Simulation summary

With DFT (PBEsol), we obtain for a (112̄0) slab of cadmium zinc sulfide (Cd₂ZnS₃) in P3m1, No. 156 (8.1 Å thin film) a conduction band minimum below the vacuum level of 4.26 eV. Calculations on indium gallium aluminum nitride (InGaAlN₃) in P3m1, No. 156 with HSE06@PBE yield a theoretical widest gap in the density of states around E_F of 1.555 eV and a theoretical electronic gap between occupied and empty levels of 1.555 eV. With DFT (PBEsol), we obtain for a pyrite-type gold diantimonide(001) slab (6.7 Å thin film) a DOS within ~0.2 eV of E_F of 0.620 states/eV per atom. With DFT (PBE), we obtain for chlorine at the boron position (Cl(B)) in dicobalt boride in I4/mcm, No. 140 (site fraction 1/8) a unit-cell parameter a of 5.027 Å, a lattice constant c of 4.347 Å, an average bond length at the dopant site (10 nearest neighbors) of 2.304 Å and a volume change per atom of 4.677 %. With optB88-vdW, we obtain for S substituting for Se in 1T-PtSe2 in P-3m1 (1 in 18) (remark: doubtful: it includes the strain energy of another functional's geometry) a substitution energy E_sub of -0.23 eV. With r2SCAN meta-GGA, we obtain for the (10-11) surface of ilmenite-type NaNbO3 in R-3 (13.4 Å film) (remark: doubtful: it includes the strain energy of another functional's geometry) a surface energy per unit area of 0.73 J/m^2. With PBE+D3(BJ), we obtain for an isolated sheet of Ga₆SSe₅ (remark: doubtful: it includes the strain energy of another functional's geometry) an enthalpy of mixing from the two-dimensional end members GaSe and GaS of the same structure type of 1.545 meV atom⁻¹. Calculations on a neutral zinc antisite on the sulfur site (Zn(S)) in SSeZn₂ in P4̄m2, No. 115 (32-atom simulation cell) with DFT (PBEsol) yield an avg. 1NN radial relaxation around the defect (+ outward, − inward) of 0.110 Å and a largest displacement of a host atom of 0.233 Å. Calculations on a neutral oxygen monovacancy (V(O)) in hafnium(IV) oxide in P4₂/nmc, No. 137 (24-site supercell, μ_Hf at the Hf-rich limit) with DFT (PBE) yield a formation energy E_f of 0.89 eV. Calculations on O₁₃Pb₄Sb₂Sn₂ in Imm2, No. 44 with DFT (PBEsol) yield a formation energy from the elements of -1.55 eV per atom. With MACE-MPA-0 (machine-learned potential), we obtain for Ag₁₀Cl₃IP₂S₈ in Cm, No. 8 a highest zone-center phonon frequency of the computed cell of 474.6 cm-1 and a mixing energy relative to Ag₅PS₄Cl₂ and Ag₅PS₄I₂ in the Amm2 structure of 1.11 meV atom⁻¹. Calculations on a neutral phosphorus monovacancy (V(P)) (next to 3 Al and 1 Ga) in indium gallium aluminum phosphide (InGaAlP₃) in P3m1, No. 156 (36-atom supercell, referenced to the pure elements) with WC (remark: doubtful: it includes the strain energy of another functional's geometry) yield a formation energy E_f of 4.12 eV.